| Compound | Space group | Case | Functional | Result |
|---|---|---|---|---|
| AlO₆VW | P-31c, #163 | - | r2SCAN+U | linear pressure coefficient of Eg -14.7 meV/GPa; calculated band gap volume deformation potential 2.94 eV; calculated direct band gap deformation potential ∂Eg,dir/∂ln V 2.47 eV; d ln M/d ln V 0.25; hydrostatic bulk modulus 200 GPa |
| BaCuSb2Te4 | Cmcm | - | r2SCAN+rVV10 | average Bader volume per Ba atom 29.2 Å3; average Bader volume per Cu atom 16.5 Å3; average Bader volume per Sb atom 26.5 Å3; average Bader volume per Te atom 38.3 Å3 |
| AgBiGe₂S₆ | C2/c, #15 | - | r²SCAN | mean Bader charge on silver atoms 0.50 e; mean Bader charge on bismuth atoms 1.42 e; mean Bader charge on germanium atoms 1.42 e; mean Bader charge on sulfur atoms -0.79 e |
| BCo₄Tm | P6/mmm, #191 | - | r²SCAN | shortest Co–B bond length 2.04 Å; shortest Co–Co distance 2.40 Å; shortest Tm–B bond length 2.87 Å; shortest Tm–Co bond length 2.87 Å |
| RaBe2As2 | I4/mmm | - | r²SCAN | average Bader volume per Ra atom 28.9 Å3; average Bader volume per Be atom 2.8 Å3; average Bader volume per As atom 34.4 Å3 |
| CuLa₂Pd | Amm2, #38 | - | r²SCAN | imaginary dielectric function ε2 (interband only) at 0.5 eV 72; imaginary dielectric function ε2 (interband only) at 0.75 eV 45; imaginary dielectric function ε2 (interband only) at 1 eV 30; imaginary dielectric function ε2 (interband only) at 1.25 eV 23; imaginary dielectric function ε2 (interband only) at 1.5 eV 17; imaginary dielectric function ε2 (interband only) at 2 eV 13 |
| Th3Co3Sb4 | I-43d | 121Sb Mössbauer spectrum | r²SCAN | Sb isomer shift δ (vs. InSb) 1.42 mm/s; Sb quadrupole coupling constant 2.86 mm/s; principal component of the electric field gradient at the antimony site -6.51 ×10²¹ V/m²; Sb quadrupolar asymmetry parameter ηQ 0.00 |
| AuNiZn₆ | C2/m, #12 | - | r²SCAN | optical reflectivity R at 450 nm 63 %; optical reflectivity R at 550 nm 58 %; optical reflectivity R at 633 nm 65 %; optical reflectivity R at 650 nm 66 % |
| CHf₄KN₄ | R-3m, #166 | - | r²SCAN | mean Bader charge on potassium atoms 0.78 e; mean Bader charge on hafnium atoms 2.22 e; mean Bader charge on carbon atoms -2.23 e; mean Bader charge on nitrogen atoms -1.86 e |
| Sr2PdAu3As4 | P-4m2 | - | r²SCAN | Pd 4d PDOS per atom integrated over occupied states 9.4; occupied Pd 4d band center relative to the Fermi level -2.82 eV; Au 5d PDOS per atom integrated over occupied states 9.6; occupied Au 5d band center relative to the Fermi level -5.19 eV; As 4s PDOS per atom integrated over occupied states 1.8; occupied As 4s band center relative to the Fermi level -11.25 eV |
| CuPtRh₂ | I-4m2, #119 | - | r²SCAN | Rh 4d partial density of states at the Fermi level per eV per Rh atom 0.94; Pt 5d partial density of states at the Fermi level per eV per Pt atom 0.59; Cu 3d partial density of states at the Fermi level per eV per Cu atom 0.30 |
| AlBaSr | I4mm, #107 | - | r²SCAN | ε1 at 633 nm -5.5; imaginary dielectric function ε2(633 nm) 9.4 |